Computed values

NbNi2Al5 (I4/mmm) / HSE06 (remark: without LO-TO splitting) / maximum zone-center phonon frequency (no LO-TO splitting): 374 cm⁻¹
ZrAgSn (No. 189) / PBEsol / elastic stiffness coefficient c44: 52.49 GPa / Poisson's ratio (Voigt–Reuss–Hill average): 0.324 / longitudinal sound velocity v_l (polycrystalline): 4.426 km/s / aggregate shear-wave velocity V_S: 2.258 km/s / Debye characteristic temperature from elastic data: 277.0 K
ordered Sn0.5Ge0.5O2 (No. 119) / HSE06 / theoretical minimum direct band gap: 3.905 eV / G_H: 71.98 GPa / E_Hill: 191.0 GPa / elastic stiffness coefficient c11: 323.0 GPa / elastic stiffness coefficient c12: 96.27 GPa / elastic stiffness coefficient c13: 139.2 GPa
Ba2HfTaO6 (No. 123), (110) in-plane biaxial strain of +2%, no out-of-plane cell relaxation / r²SCAN / DOS near E_F (about ±0.2 eV): 0.258 states/eV per atom / mean in-plane normal stress in the tension-positive convention: 7.932 GPa
Al4CO4 (No. 36), +2.25% [010]/[100] shear strain / MGGAC / threshold energy for strong absorption (10 per micrometer): 6.030 eV / power reflection coefficient at 589 nm: 7.485 % / real part of the complex refractive index at 589 nm: 1.753 / optical extinction coefficient at a wavelength of 589 nm: 0.000 / real part of the complex refractive index at 193 nm: 2.177 / optical extinction coefficient at a wavelength of 193 nm: 0.233; vs experiment: unstrained Al4CO4 (orthorhombic): refractive index = 2.01 (at 589 nm, greatest principal value)
LuSi2 (No. 141) / HSEsol / DOS near E_F (about ±0.2 eV): 0.255 states/eV per atom
Sr2NiReO6 (No. 225) / PBEsol / formation energy per atom: -2.08 eV per atom
TiPtNi2Ge2 (No. 99) / r²SCAN / formation energy per atom: -0.45 eV per atom